Simulation summary

Zr₃Cu₄Ge₂ in P6̄2m
functional: GGA-PBEsol
remark: doubtful
electrical resistivity at 300 K: 80.4 micro-ohm cm

Ni₂As in Immm
functional: GGA-PBEsol
incompressibility: 125 GPa

W₂Zr₂S₇Se in P3m1
functional: GFN1-xTB (tight binding)
remark: doubtful: it relaxed to a cell whose proportions differ from the given one's by over 8%
incompressibility: 57 GPa

Ca₄PCl₅ in C2/m, uniaxial strain ∥ [100]: -1%
functional: GGA-PBEsol
ε_s: 7.6

Rb3GaP2O8 in C2/m
functional: r²SCAN
conduction-band effective mass: 0.49 m_e

Al4As3Sb in Pmm2, at 4.5 GPa
functional: HSE
theoretical E_g (direct): 1.404 eV

Nb₄C₂PS in P6̄m2
functional: r²SCAN
average volume per atom: 13.7 Å3/atom

Zr₂AuZn in Cmmm
functional: PET-OMat-S (machine-learned potential)
remark: without LO-TO splitting
highest phonon wavenumber at q = 0 (without LO–TO splitting): 200 1/cm